formula & symmetry & case & method & remark & result \\
\hline
Ge$_{3}$AsP$_{2}$ & C2/m & p-type conduction & HSE06 + SOC & - & thermopower at 600 K for a doping level of 1e+18 cm⁻³ 542 μV/K; thermopower at 600 K for a doping level of 1e+19 cm⁻³ 345 μV/K; thermopower at 600 K for a doping level of 1e+20 cm⁻³ 159 μV/K; thermopower at 600 K for a doping level of 1e+21 cm⁻³ 33 μV/K \\
Ta$_{3}$O$_{6}$N & Cm & p-type conduction & r2SCAN + SOC & - & thermopower at 600 K for a doping level of 1e+18 cm⁻³ 712 μV/K; thermopower at 600 K for a doping level of 1e+19 cm⁻³ 514 μV/K; thermopower at 600 K for a doping level of 1e+20 cm⁻³ 315 μV/K; thermopower at 600 K for a doping level of 1e+21 cm⁻³ 113 μV/K \\
AgAsSe$_{2}$ & R$\bar{3}$m & p-type conduction & r2SCAN + SOC & The undoped crystal's own electrons and holes change the coefficient by 10 μV/K or more up to 10¹⁹ per cm³ at 300 K, up to 10²⁰ at 600 K and up to 10²⁰ at 900 K, and the second set's often at heavier doping and lower temperature too. Those values, of which some even have their sign reversed, hang on the gap, and on giving electrons and holes the same relaxation time. r2SCAN usually makes a gap too narrow. HSE06 gives these bands a gap of 0.36 eV & thermopower at 600 K for a doping level of 1e+18 cm⁻³ -16 μV/K; thermopower at 600 K for a doping level of 1e+19 cm⁻³ 15 μV/K; thermopower at 600 K for a doping level of 1e+20 cm⁻³ 201 μV/K; thermopower at 600 K for a doping level of 1e+21 cm⁻³ 120 μV/K \\
InAgTe$_{2}$ & P$\bar{4}$m2 & p-type conduction & HSE06 + SOC & - & thermopower at 600 K for a doping level of 1e+18 cm⁻³ 488 μV/K; thermopower at 600 K for a doping level of 1e+19 cm⁻³ 332 μV/K; thermopower at 600 K for a doping level of 1e+20 cm⁻³ 165 μV/K; thermopower at 600 K for a doping level of 1e+21 cm⁻³ 63 μV/K \\
FeB-type HfSi & Pnma & conduction electrons & HSE06 + SOC & - & thermopower at 600 K for a doping level of 1e+18 cm⁻³ -30 μV/K; thermopower at 600 K for a doping level of 1e+19 cm⁻³ -31 μV/K; thermopower at 600 K for a doping level of 1e+20 cm⁻³ -33 μV/K; thermopower at 600 K for a doping level of 1e+21 cm⁻³ -41 μV/K \\
Ga$_{2}$MgTe$_{4}$ & I$\bar{4}$ & p-type conduction & HSE06 + SOC & - & thermopower at 600 K for a doping level of 1e+18 cm⁻³ 601 μV/K; thermopower at 600 K for a doping level of 1e+19 cm⁻³ 403 μV/K; thermopower at 600 K for a doping level of 1e+20 cm⁻³ 214 μV/K; thermopower at 600 K for a doping level of 1e+21 cm⁻³ 74 μV/K \\
AgCuZnGeTe4 & I-4 & holes & r2SCAN + SOC & The undoped crystal's own electrons and holes change the coefficient by 10 μV/K or more up to 10²⁰ per cm³ at 300 K, up to 10²⁰ at 600 K and up to 10²⁰ at 900 K, and the second set's often at heavier doping and lower temperature too. Those values, of which some even have their sign reversed, hang on the overlap, and on giving electrons and holes the same relaxation time. r2SCAN can close a real gap. HSE06 gives these bands a gap of 0.19 eV & thermopower at 600 K for a doping level of 1e+18 cm⁻³ -11 μV/K; thermopower at 600 K for a doping level of 1e+19 cm⁻³ -8 μV/K; thermopower at 600 K for a doping level of 1e+20 cm⁻³ 27 μV/K; thermopower at 600 K for a doping level of 1e+21 cm⁻³ 69 μV/K \\
E-phase NiTiSi & - & p-type conduction & HSE06 + SOC & - & thermopower at 600 K for a doping level of 1e+18 cm⁻³ -16 μV/K; thermopower at 600 K for a doping level of 1e+19 cm⁻³ -15 μV/K; thermopower at 600 K for a doping level of 1e+20 cm⁻³ -4 μV/K; thermopower at 600 K for a doping level of 1e+21 cm⁻³ 64 μV/K \\
Ba2CuScO4 & P4/mmm & electrons & HSE06 + SOC & - & thermopower at 600 K for a doping level of 1e+18 cm⁻³ -697 μV/K; thermopower at 600 K for a doping level of 1e+19 cm⁻³ -499 μV/K; thermopower at 600 K for a doping level of 1e+20 cm⁻³ -304 μV/K; thermopower at 600 K for a doping level of 1e+21 cm⁻³ -127 μV/K \\
HfSe$_{2}$ & R$\bar{3}$m & conduction electrons & HSE06 + SOC & - & thermopower at 600 K for a doping level of 1e+18 cm⁻³ -619 μV/K; thermopower at 600 K for a doping level of 1e+19 cm⁻³ -422 μV/K; thermopower at 600 K for a doping level of 1e+20 cm⁻³ -230 μV/K; thermopower at 600 K for a doping level of 1e+21 cm⁻³ -82 μV/K \\
chalcopyrite LiInTe2 & I-42d & electrons & r2SCAN + SOC & - & thermopower at 600 K for a doping level of 1e+18 cm⁻³ -540 μV/K; thermopower at 600 K for a doping level of 1e+19 cm⁻³ -352 μV/K; thermopower at 600 K for a doping level of 1e+20 cm⁻³ -209 μV/K; thermopower at 600 K for a doping level of 1e+21 cm⁻³ -109 μV/K \\
rock-salt AgF & Fm-3m & electrons & HSE06 + SOC & - & thermopower at 600 K for a doping level of 1e+18 cm⁻³ -474 μV/K; thermopower at 600 K for a doping level of 1e+19 cm⁻³ -279 μV/K; thermopower at 600 K for a doping level of 1e+20 cm⁻³ -110 μV/K \\
GaInZnTe$_{2}$Se$_{2}$ & C2 & p-type conduction & HSE06 + SOC & - & thermopower at 600 K for a doping level of 1e+18 cm⁻³ 512 μV/K; thermopower at 600 K for a doping level of 1e+19 cm⁻³ 319 μV/K; thermopower at 600 K for a doping level of 1e+20 cm⁻³ 162 μV/K; thermopower at 600 K for a doping level of 1e+21 cm⁻³ 89 μV/K \\
CuGaTeSe & Cc & holes & r2SCAN + SOC & The undoped crystal's own electrons and holes change the coefficient by 10 μV/K or more up to 10¹⁹ per cm³ at 900 K, and the second set's often at heavier doping and lower temperature too. Those values hang on the gap, and on giving electrons and holes the same relaxation time. r2SCAN usually makes a gap too narrow. HSE06 gives these bands a gap of 1.26 eV & thermopower at 600 K for a doping level of 1e+18 cm⁻³ 566 μV/K; thermopower at 600 K for a doping level of 1e+19 cm⁻³ 377 μV/K; thermopower at 600 K for a doping level of 1e+20 cm⁻³ 204 μV/K; thermopower at 600 K for a doping level of 1e+21 cm⁻³ 92 μV/K \\
InP$_{4}$N$_{7}$ & Pmn2$_{1}$ & p-type conduction & HSE06 + SOC & - & thermopower at 600 K for a doping level of 1e+18 cm⁻³ 736 μV/K; thermopower at 600 K for a doping level of 1e+19 cm⁻³ 537 μV/K; thermopower at 600 K for a doping level of 1e+20 cm⁻³ 340 μV/K; thermopower at 600 K for a doping level of 1e+21 cm⁻³ 152 μV/K \\
Cd$_{2}$TeSe & P$\bar{4}$m2 & p-type conduction & r2SCAN + SOC & The undoped crystal's own electrons and holes change the coefficient by 10 μV/K or more up to 10¹⁸ per cm³ at 900 K, and the second set's often at heavier doping and lower temperature too. Those values hang on the gap, and on giving electrons and holes the same relaxation time. r2SCAN usually makes a gap too narrow. HSE06 gives these bands a gap of 1.11 eV & thermopower at 600 K for a doping level of 1e+18 cm⁻³ 570 μV/K; thermopower at 600 K for a doping level of 1e+19 cm⁻³ 376 μV/K; thermopower at 600 K for a doping level of 1e+20 cm⁻³ 199 μV/K; thermopower at 600 K for a doping level of 1e+21 cm⁻³ 76 μV/K \\